First-principles data

H* on Si-terminated MnP-type RhSi(011), axes b < a < c, pre-covered by 18.9 F/nm², A = 1.58 nm² by optB88-vdW//rev-vdW-DF2 (remark: the same calculation in rev-vdW-DF2 missed its lab check on clean surfaces; the surface itself rearranges; the layer rearranges into a lower form than its reference; an adsorbed state may be short-lived; may include a further rebuilding of the surface) -> ΔE_f (vs. H2(g)) 2.52 eV, change in adsorption energy relative to the clean surface (positive = weaker binding) 2.83 eV
o-HfO2 [Pca2_1], La-for-Hf substitution, charge +1, spin 1, about C1 symmetry, nucleus: La with 8 O at 2.28 to 3.03 Å, part of the defect, 4.7 Å from the atom with the most spin by PBEsol on HSE06 geometries (remark: a lower, rearranged state exists; the defect's images may have set the spin's place; the electron may be partly the host's own) -> atomic spin population (Voronoi partitioning) 0.051 electrons
Sn_Rh at the Σ3 (112)[1-10] STGB in CsCl-type RhAl, areal solute density 1/0.87 nm⁻² by RPBE (remark: not checked against measurements) -> Δ(2γ_int) per solute atom in the Rice-Wang model, solute at its most stable site on either fracture surface (negative = embrittling) -3.19 eV
dimer-reconstructed Si(100)-(2×1) surface with each dimer atom capped by one F, etch step (*Si)SnF3 + F(g) → *Si• + SnF4(g) (F• breaking the last Sn-Si back bond, from the Sn side; once the site has reacted with 2 F2; Sn in place of the reacting Si atom), cell area 1.18 nm² by RPBE//r²SCAN+rVV10 (remark: not checked against measurements) -> net reaction energy including product desorption, relative to the separated reactants -3.35 eV
an N vacancy with added 2 F near the interface of Al2O3 on Al0.25Ga0.75N(0001), 1.5 Å into the Al0.25Ga0.75N from interface 1, the Ga face, (0001), of Al0.25Ga0.75N against Al2O3 by HSE (remark: one site in one model; the defect moves or rebonds away from this site; a lower state of another sort isn't counted; includes a wider rearrangement of the stack; not checked against measurements) -> binding energy relative to 2 free F atoms (positive if bound), Fermi level at the VBM of Al0.25Ga0.75N 5.10 eV
[Sr(C6H6O7)(H2O)6]⁰(aq), dodecahedral, singlet, ligand bound by 2 carboxyl O, protonated at alcohol O and carboxyl O; ligand, in any protonation state: citrate by B3LYP-D4/C-PCM with no outer waters -> maximum harmonic frequency ω_max 3852 cm-1
Y2O3 (bixbyite), (111) surface, no adsorbates, top Y atom (originally bonded to 5 O) carrying 3 Cl (the surface has 3 H on its O atoms), cell area 1.94 nm² by r²SCAN+rVV10 (remark: a state may be metastable) -> Y atom outward displacement -0.03 Å
amorphous InGaZnO4 capped with amorphous SiO2, Zn atom (bonded to 4 O at 1.88 to 2.08 Å; 2.0 Å from the defect's centre; 1.1 Å into the amorphous InGaZnO4 from the interface) at an O vacancy (charge +2; 2.2 Å into the amorphous InGaZnO4 from the interface) in a stack by HSE06 ΔSCF (remark: atoms' shifts narrowly missed their lab check; one small model of the interface; includes a wider rearrangement of the stack; an unsure alignment; the defect has rebonded away from its first site) -> Zn 2p core-electron binding energy shift (ΔCEBE), zeroed at the interior average of the amorphous InGaZnO4 film without the defect 0.02 eV
F-covered GaN(0001) having three F atoms for each four uppermost Ga, at an adsorbed HF coverage of 7.6 nm⁻², cell area 1.05 nm² by r²SCAN+rVV10 (remark: a rebuilt layer, which a real surface needn't reach; the polar slab has an unscreened field) -> ⟨q_Bader⟩, added H, CN_N = 1 0.43 e, ⟨d(H–N)⟩ for added H bonded to 1 N 1.022 Å
aqueous [Cu(C5H10NO2S)(H2O)3]⁺, octahedral, doublet, ligand bound by 1 amine N, 1 carboxyl O and 1 thioether S; ligand, in any protonation state: L-methioninate by ωB97M-V/SMD//B3LYP-D4 with no outer waters -> Wiberg bond order of the Cu–N(amine) bond 0.27, WBI of the Cu–O bond to the ligand's carboxyl group 0.22, Wiberg bond order from Cu to the ligand's thioether S 0.11, smallest WBI between Cu and a coordinated water molecule 0.06, WBI_max(Cu–OH₂) 0.16
MoI4 on NH-precovered Mo(110) (10.7 NH/nm²), A = 1.12 nm² by rev-vdW-DF2 (remark: the layer rearranges into a higher form than its reference, and a lower one may exist) -> adsorbate net charge from Bader charge analysis -0.70 e, adsorption-induced work function shift Δφ 2.01 eV, harmonic ν_max of the adsorbate 247 cm-1
intermediate of the gas-phase silylation Pt(acac)2 + SiHCl3 → Pt(SiCl3)(acac) + Hacac, singlet, whose only reacting bonds are the old Pt-O and the new Pt-Si; Hacac: acetylacetone (enol), acac: acetylacetonate by ωB97X-D3(BJ) -> r_H–O (bond formed during the reaction) 2.48 Å, H–O Mayer BO (bond made in the reaction) 0.00